Ba2SrCu3As3 (#155); MS2 (remark: doubtful: it includes the strain energy of another functional's geometry); mixing enthalpy with respect to P-6m2 SrCuAs and P-6m2 BaCuAs: 7.608 meV/atom